DFT results

At the PBEsol on r²SCAN+rVV10 geometries level, a free-standing (101) film of 6 cation layers cut from anatase (I41/amd) TiO2 (2×1 cell, bare, doped with 2 Ga for Ti and 1 O vacancy per 39 Å² cell, dopants in the outermost cation layer) (remark: the same calculation in r2SCAN+rVV10 missed its lab check) shows a segregation energy from the film's middle (negative if favorable) of -0.280 eV per Ga.
At the LDA on r²SCAN+rVV10 geometries level, the 6-cation-layer free-standing (10-10) slab of hexagonal wurtzite ZnO (P63mc) (2×1 cell, bare, Ga–N codoped (1 Ga for Zn, 1 N for O) per 34 Å² cell, dopants in the second cation layer) (remark: the same calculation in r2SCAN+rVV10 missed its lab check) shows a segregation energy from the film's middle (negative if favorable) of -0.134 eV per Ga.